Calculated properties

Compound  System  Functional  Remark  Electronic energy of the transition state relative to the separated reactants (2 Ge-O bonds form, Ge-Ge breaks, O-O breaks and H transfer) [kJ/mol]
wet-chemical oxidation of the Ge-Ge bond in the SiGe model cluster GeH(SiH3)2-GeH3 by aqueous peracetic acid  3 further explicit waters, etchant at 1 mol/L, one-step oxidation  ωB97M-V/SMD//B3LYP-D4  this method missed its lab check; probably too high, as this functional overestimates saddles with a long O-O bond  106.8